gaseous IrCl(NH2) (name: amidochloroiridium) was studied in r2SCAN-D4//ωB97X-D3(BJ) (remark: a ground state's spin is unsure), where its electronic energy of the quartet relative to the doublet equals 0.07 eV.
gaseous Fe(C4H6)(CO)3⁺ (doublet, cation of: (butadiene)tricarbonyliron) was studied in PBE0-D3(BJ)//ωB97X-D3(BJ), where its electronic energy of the quartet relative to the doublet equals 0.45 eV.
gaseous Ru(chd)⁻ (doublet, anion of: (1,3-cyclohexadiene)ruthenium) was studied in ωB97M-V//ωB97X-D3(BJ), where its electronic energy of the quartet relative to the doublet equals 0.39 eV.
gaseous RuCl2(NH2) (name: amidodichlororuthenium) was studied in PBE0-D3(BJ)//ωB97X-D3(BJ), where its electronic energy of the quartet relative to the doublet equals 0.11 eV.
gaseous Ti(SH)2⁻ (doublet, anion of: bis(sulfanyl)titanium) was studied in ωB97M-V//ωB97X-D3(BJ) (remark: a ground state's spin is unsure), where its electronic energy of the quartet relative to the doublet equals 0.25 eV.
gaseous RuBr2(CO)2⁺ (doublet, cation of: dibromodicarbonylruthenium) was studied in ωB97M-V//ωB97X-D3(BJ) (remark: a ground state's spin is unsure), where its electronic energy of the quartet relative to the doublet equals 0.09 eV.
Within B2GP-PLYP-D3(BJ)//ωB97X-D3(BJ), gaseous ZrFCl⁻ (doublet, anion of: chlorofluorozirconium) (remark: a ground state's spin is unsure) is found to have an electronic energy of the quartet relative to the doublet of 0.44 eV.
gaseous Ru(PH3)⁻ (doublet, anion of: (phosphine)ruthenium) was studied in B2GP-PLYP-D3(BJ)//ωB97X-D3(BJ) (remark: a ground state's spin is unsure), where its electronic energy of the quartet relative to the doublet equals 0.12 eV.
Within r2SCAN-D4//ωB97X-D3(BJ), gaseous Rh(OMe)2 (name: dimethoxorhodium) is found to have an electronic energy of the quartet relative to the doublet of 0.28 eV.
Within ωB97M-V//ωB97X-D3(BJ), gaseous RuOBr2⁺ (doublet, cation of: dibromooxoruthenium) is found to have an electronic energy of the quartet relative to the doublet of 0.31 eV.
Within B2GP-PLYP-D3(BJ)//ωB97X-D3(BJ), gaseous Ti(OMe)2⁻ (doublet, anion of: dimethoxotitanium) (remark: spin-contaminated) is found to have an electronic energy of the quartet relative to the doublet of 0.69 eV.
gaseous TiCl(NMe2)⁻ (doublet, anion of: chloro(dimethylamido)titanium) was studied in r2SCAN-D4//ωB97X-D3(BJ) (remark: a ground state's spin is unsure), where its electronic energy of the quartet relative to the doublet equals -0.03 eV.
gaseous CoI(CO)3⁺ (doublet, cation of: tricarbonyliodocobalt) was studied in PBE0-D3(BJ)//ωB97X-D3(BJ) (remark: a ground state's spin is unsure), where its electronic energy of the quartet relative to the doublet equals 0.15 eV.
gaseous NiCl2(NH3)⁺ (doublet, cation of: amminedichloronickel) was studied in PBE0-D3(BJ)//ωB97X-D3(BJ) (remark: a ground state's spin is unsure), where its electronic energy of the quartet relative to the doublet equals -0.12 eV.
gaseous Mo(CO)3(NH3)⁺ (doublet, cation of: amminetricarbonylmolybdenum) was studied in r2SCAN-D4//ωB97X-D3(BJ), where its electronic energy of the quartet relative to the doublet equals 0.57 eV.
Within B2GP-PLYP-D3(BJ)//ωB97X-D3(BJ), gaseous Mo(allyl)(CO) (name: (allyl)(carbonyl)molybdenum) (remark: a ground state's spin is unsure; spin-contaminated) is found to have an electronic energy of the quartet relative to the doublet of 0.17 eV and an electronic energy of the sextet relative to the doublet of 0.59 eV.
gaseous RuO2(OH) (name: hydroxodioxoruthenium) was studied in ωB97M-V//ωB97X-D3(BJ), where its electronic energy of the quartet relative to the doublet equals 0.46 eV.
gaseous OsMe4⁻ (doublet, anion of: tetramethylosmium) was studied in r2SCAN-D4//ωB97X-D3(BJ), where its electronic energy of the quartet relative to the doublet equals 0.38 eV.
Within PBE0-D3(BJ)//ωB97X-D3(BJ), gaseous ZrEt (name: ethylzirconium) (remark: a ground state's spin is unsure) is found to have an electronic energy of the quartet relative to the doublet of -0.11 eV.
gaseous RhCp(NH3)⁻ (doublet, rearranged, anion of: ammine(cyclopentadienyl)rhodium) was studied in B2GP-PLYP-D3(BJ)//ωB97X-D3(BJ) (remark: the ion is at best metastable), where its electronic energy of the quartet relative to the doublet equals 0.42 eV.
gaseous WO2⁻ (doublet, anion of: tungsten dioxide) was studied in B2GP-PLYP-D3(BJ)//ωB97X-D3(BJ) (remark: spin-contaminated), where its electronic energy of the quartet relative to the doublet equals 0.17 eV.
gaseous IrCl3⁻ (doublet, anion of: iridium trichloride) was studied in PBE0-D3(BJ)//ωB97X-D3(BJ) (remark: a ground state's spin is unsure), where its electronic energy of the quartet relative to the doublet equals 0.10 eV.
gaseous Ru(OMe)3 (name: trimethoxoruthenium) was studied in r2SCAN-D4//ωB97X-D3(BJ), where its electronic energy of the quartet relative to the doublet equals 0.38 eV.
Within r2SCAN-D4//ωB97X-D3(BJ), gaseous WCpH⁻ (doublet, anion of: (cyclopentadienyl)hydridotungsten) is found to have an electronic energy of the quartet relative to the doublet of 0.14 eV.